Computed values

[DFT-PBEsol] Nb2Ta2CN3 (Cm, No. 8), Bi on the Nb site (next to 2 C and 4 N), 12.5% Bi: DOS within ~0.4 eV of E_F = 0.330 states/eV per atom
[DFT (LDA)] Ti2CdCaBa2Se8 (Pm, No. 6) (remark: doubtful: it includes the strain energy of another functional's geometry): BaCdTiSe4–BaCaTiSe4 mixing energy (P21/m endmembers as reference) = 18.22 meV per atom
[HISS] FeSi2 (P4/mmm), Be substituting for Si, 1 in 16: DOS within ~0.4 eV of E_F = 0.116 states/eV per atom
[DFT-HSE06] strontium peroxide (SrO2) (C2/c, No. 15), (010) surface, 3.8 Å film: IP = 5.54 eV
[HISS+SOC] BiLaCa2O6(11-20) surface (R-3, No. 148), 9.0 Å film: IP = 6.91 eV
[DFT-r2SCAN] Zn5SrBa4(110) surface (P4/mmm, No. 123), 8.4 Å film: E_vac − E_F = 2.53 eV
[OFR2] Rh5NbMg4(101) surface (P4/mmm, No. 123), 12.2 Å film (remark: doubtful: it includes the strain energy of another functional's geometry): γ_surf = 2.03 J/m²
[PBEsol+D3(BJ)] Hg3Cd3S2Te4 (Pm, No. 6), Se on the Te site (site 2 of 4), 1 in 8: computed energy of the lowest unoccupied state relative to the highest occupied state = 0.000 eV
[BLYP] NbTaLi6O8 (P-1, No. 2): effective mass of electrons = 1.11 m₀
[DFT-HSE06] Ga5NiPdSr(100) surface (Imm2, No. 44), 10.0 Å film (remark: doubtful: it includes the strain energy of another functional's geometry): γ_surf = 1.05 J/m²
[DFT (LDA)] Cu2Pd(001) surface (I4/mmm, No. 139), 13.4 Å film: E_vac − E_F = 4.78 eV
[DFT-r2SCAN] La2RhCo3As4 (C222), Bi substituting for As (site 1 of 3), 1 in 12: DOS within ~0.4 eV of E_F = 0.586 states/eV per atom, spin polarization near the Fermi level = -2.17 %, net spin magnetisation per cell = 3.823 μB, maximum local spin moment = 1.464 μB
[DFT (LDA)] TlCsF2(001) surface (C2/m, No. 12), 10.8 Å film: computed bandgap = 3.49 eV
[DFT-PBEsol] CsCrSe2 (R-3m), (11-20) surface, 3.9 Å film: γ_surf = 0.24 J/m²
[DFT-PBEsol] NiFe, (110) film, about 9 Å thick ({100} on the underlying cubic axes): computed bandgap = 0.00 eV
[DFT-PBEsol] triclinic copper(II) tungstate (P-1, No. 2), Bi on the Cu site, 1 in 4 (remark: not the ground state): maximum local spin moment = 0.463 μB
[DFT-PBEsol] Sn2Sc2Mg(100) surface (P4/mbm, No. 127), 3.7 Å film: E_vac − E_F = 3.80 eV
[rev-vdW-DF2] Ga6InAlTe6Se2 (Cm, No. 8): density = 5.133 g/cm^3, average nearest-neighbour interatomic distance = 2.564 angstrom, cell length a = 34.37 angstrom, unit cell dimension b = 4.058 angstrom, c-axis lattice parameter = 7.030 angstrom, conventional unit cell angle β = 101.7 degrees
[DFT-r2SCAN] In2Pd4CaSr (P-6m2, No. 187), neutral missing In atom, 32-atom cell, from the pure elements: E_f = 2.41 eV
[DFT-HSE06] Sr6SeTe5 (C2/m), (010) surface, 13.9 Å film: IP = 4.71 eV
[DFT-PBEsol] Ca2SrO3(10-10) surface (P-3m1, No. 164), 12.0 Å film: IP = 2.90 eV
[PET-OMat-S (machine-learned potential)] Nb2VIr5 (Amm2): G_H = 135.5 GPa, Young's modulus (Voigt–Reuss–Hill average) = 348.8 GPa, maximum zone-centre vibrational frequency of the computational cell = 257.8 cm^-1, V3Ir5–Nb3Ir5 mixing energy (Amm2 endmembers as reference) = -28.66 meV per atom, ν_VRH = 0.287, longitudinal sound speed in the polycrystalline material = 5.257 km s⁻¹
[MACE-MPA-0 (machine-learned potential)] AgYCa2 (P4mm, No. 99): formation energy = -0.14 eV per atom
[DFT-r2SCAN] Ga4Ca3Si2, (110) surface slab, about 8 Å thick (on the ordered crystal's own axes), with Sr for the outermost Ca: E_vac − E_F = 3.67 eV
[WC] GaAlIn2Se4 (P1, No. 1) (remark: doubtful: it includes the strain energy of another functional's geometry): InAlSe2–InGaSe2 mixing energy (P-1 endmembers as reference) = 0.851 meV per atom
[rev-vdW-DF2] AgCu2PS4 (Pmn21), Pd substituting for Cu, 25% Pd (remark: doubtful: the moment doesn't fit the electron count, so bands are partly filled on this k-mesh): net spin magnetisation per cell = 0.760 μB, maximum local spin moment = 0.279 μB
[DFT-PBEsol] Ba2SrReO6 (R-3) (remark: doubtful: the moment doesn't fit the electron count, so bands are partly filled on this k-mesh): DOS within ~0.4 eV of E_F = 0.482 states/eV per atom, spin polarization near the Fermi level = 19.58 %, maximum local spin moment = 0.224 μB
[vdW-DF3-opt1] Ag2Pd9Mo (P4/mmm, No. 123): DOS within ~0.4 eV of E_F = 1.006 states/eV per atom
[DFT-r2SCAN] InCoSc3 (P6_3/mmc, No. 194): cell volume per atom = 20.9 Å^3/atom
[MACE-MPA-0 (machine-learned potential)] Cu2Ag (C2/m, No. 12), Pt on the Ag site (13-fold site), 1 in 12: ΔE_sub = -0.44 eV
[DFT-HSE06] CdZn4SeTe4 (R3m), (11-20) surface, 4.3 Å film: electron affinity (EA) = 2.90 eV
[DFT-HSE06] strontium selenite (SrSeO3) (Pnma, No. 62), (100) surface, 6.2 Å film: IP = 6.55 eV